Simulation summary

Formula	System	Functional	Remark	Gibbs free energy of the product complex relative to the separated reactants at 25 °C [kJ/mol]
HCl-mediated In–P bond scission in the InP model cluster InCl₂(H₂O)-PH₂ in water	3 further explicit waters, etchant at 1 mol/L, its parts already together, a path on which the metal first binds the new group	LC-ωPBE-D3(BJ)/SMD//B3LYP-D4	this method missed its lab check; includes the metal's uptake of water; the metal may hold too few waters	-34.6
HF₂⁻-induced Si–O scission of Si(NH₂)(OH)₂-OSiH₃ (SiON cluster model) in water	3 further explicit waters, etchant at 1 mol/L, associative path	LC-ωPBE-D3(BJ)/SMD//B3LYP-D4	this method missed its lab check	-6.7
wet-etch step in which aqueous OH⁻ breaks the Si(OH)-Si dimer backbond of the H-capped Si9 cage cut from Si(100)	3 further explicit waters, etchant at 1 mol/L, associative path	r2SCAN-D4/SMD//B3LYP-D4	this method missed its lab check	-96.6
Si(NHSiH₃)(NH₂)₂-NHSiH₃ + H₃PO₄ reaction in water (Si–N bond breaking, silicon nitride cluster model)	3 further explicit waters, etchant at 1 mol/L, associative path	ωB97M-V/C-PCM//B3LYP-D4	this method missed its lab check	-42.5
wet-etch step in which aqueous OH⁻ breaks the B-N bond of the SiBN cluster model B(OH)₂-NHSiH₃	3 further explicit waters, etchant at 1 mol/L, associative path	DLPNO-CCSD(T)/CBS//B3LYP-D4 plus ωB97M-V/SMD solvation	this method missed its lab check	-19.5
aqueous cleavage of the In-O bond of [In(OH)3-OSi(OH)3]⁻ (a cluster model of a silicate of In) by H2O2 (keeping its O-O bond)	3 further explicit waters, etchant at 1 mol/L, a path on which the metal first binds the new group	r2SCAN-D4/SMD//B3LYP-D4	this method missed its lab check; includes the metal's uptake of water; the metal may hold too few waters; forms with a further bridge, which can be much lower, were left out	-3.8
aqueous cleavage of the Si-O bond of Si(OH)3-OSi(OH)3 (a cluster model of SiO2) by water (helped by NH4⁺)	3 further explicit waters, etchant at 1 mol/L, associative path	r2SCAN-D4/SMD//B3LYP-D4	this method missed its lab check	17.9
cleavage of the Si–Si bond in the Si cluster model SiH₂(OH)-SiF₃ by aqueous OH⁻	3 further explicit waters, etchant at 1 mol/L, associative path	ωB97M-V/SMD//B3LYP-D4	this method missed its lab check	-115.9
F⁻-induced Si–Si bond breaking in water at a Si(OH)₂-Si edge position of the H-passivated Si10 cage mimicking Si(100)	3 further explicit waters, etchant at 1 mol/L, associative path	LC-ωPBE-D3(BJ)/SMD//B3LYP-D4	this method missed its lab check	-38.5
the aqueous cleavage of the Si-O bond of SiF3-OSi(OH)3 (a cluster model of SiO2) by water (helped by HF)	3 further explicit waters, etchant at 1 mol/L, associative path	ωB97M-V/C-PCM//B3LYP-D4	this method missed its lab check	43.2
HF-induced Al–O bond scission in Al(OH)₂(H₂O)-OSi(OH)₃ (a cluster representing aluminum silicate) in water	3 further explicit waters, etchant at 1 mol/L, a path on which the metal first binds the new group	ωB97M-V/SMD//B3LYP-D4	this method missed its lab check; includes the metal's uptake of water; the metal may hold too few waters; forms with a further bridge, which can be much lower, were left out	-25.1
aqueous cleavage of the Si-N bond of Si(NH2)2F-NHSiH3 (a cluster model of silicon nitride) by NH2OH (by its O)	3 further explicit waters, etchant at 1 mol/L, associative path	PBE0-D3(BJ)/SMD//B3LYP-D4	this method missed its lab check	-23.9
aqueous wet-etch step in which two HF together break the Si-O bond of the SiO₂ model SiF₃-OSiH₃	3 further explicit waters, etchant at 1 mol/L, its parts already together, associative path	ωB97M-V/C-PCM//B3LYP-D4	this method missed its lab check	13.8
aqueous cleavage of the Si-O bond of Si(OH)2-O in the ring Si(OH)2O(Si(OH)2O)3 (a cluster model of SiO2) by HF with H3O⁺	3 further explicit waters, etchant at 1 mol/L, its parts already together, associative path	ωB97M-V/SMD//B3LYP-D4	this method missed its lab check	-4.3
aqueous cleavage of the Si-N bond of SiCl(OH)2-NHSiH3 (a cluster model of nitride with leftover Cl) by H3PO4	3 further explicit waters, etchant at 1 mol/L, associative path	ωB97M-V/C-PCM//B3LYP-D4	this method missed its lab check	-29.9
rupture of the Si–N linkage of Si(NHSiH₃)₂F-NHSiH₃, a molecular model of silicon nitride, by HF together with acetic acid in aqueous medium	3 further explicit waters, etchant at 1 mol/L, its parts already together, associative path	ωB97M-V/SMD//B3LYP-D4	this method missed its lab check	-36.3
aqueous cleavage of the Si-Si bond of SiH(OH)-SiH2 in the ring SiH(OH)(SiH2)3 (a cluster model of amorphous silicon) by OH⁻	3 further explicit waters, etchant at 1 mol/L, associative path	PBE0-D3(BJ)/SMD//B3LYP-D4	this method missed its lab check	-131.3
aqueous-phase scission of the germanium–silicon bond in Ge(OH)₃-SiH₃ (a molecular model for SiGe) by the F⁻ ion	3 further explicit waters, etchant at 1 mol/L, associative path	ωB97M-V/C-PCM//B3LYP-D4	this method missed its lab check	-18.3
nucleophilic cleavage by F⁻ of the Si–N bond in the Si(NH₂)₃-NHSi(NH₂)₃ cluster model of Si3N4 in aqueous media	3 further explicit waters, etchant at 1 mol/L, associative path	r2SCAN-D4/SMD//B3LYP-D4	this method missed its lab check	34.9
Si-O acid hydrolysis of SiF₃-OSi(NH₂)₃ (SiON cluster model) by H₃O⁺(aq)	3 further explicit waters, etchant at 1 mol/L, associative path	ωB97M-V/C-PCM//B3LYP-D4	this method missed its lab check	-26.1
aqueous cleavage of the Al-N bond of Al(OH)2(H2O)-NHAl(OH)2(H2O) (a cluster model of AlN) by H2O2 (keeping its O-O bond)	3 further explicit waters, etchant at 1 mol/L, a path on which the metal first binds the new group	LC-ωPBE-D3(BJ)/SMD//B3LYP-D4	this method missed its lab check; includes the metal's uptake of water; the metal may hold too few waters; forms with a further bridge, which can be much lower, were left out	-18.6
Si–N bond cleavage by aqueous OH⁻ in the silicon nitride cluster model Si(OH)₃-NHSiH₃	3 further explicit waters, etchant at 1 mol/L, associative path	ωB97M-V/C-PCM//B3LYP-D4	this method missed its lab check	-36.7
HF-induced Ti–O bond scission in Ti(OH)₃-OSi(OH)₃ (a cluster representing titanium silicate) in water	3 further explicit waters, etchant at 1 mol/L, a path on which the metal first binds the new group	ωB97M-V/SMD//B3LYP-D4	this method missed its lab check; includes the metal's uptake of water; the metal may hold too few waters; forms with a further bridge, which can be much lower, were left out	-2.8
the aqueous cleavage of the Y-O bond of Y(OH)F(H2O)-OY(OH)2(H2O) (a cluster model of Y2O3) by H3PO4	3 further explicit waters, etchant at 1 mol/L, a path on which the metal first binds the new group	LC-ωPBE-D3(BJ)/SMD//B3LYP-D4	this method missed its lab check; includes the metal's uptake of water; the metal may hold too few waters; forms with a further bridge, which can be much lower, were left out	-141.8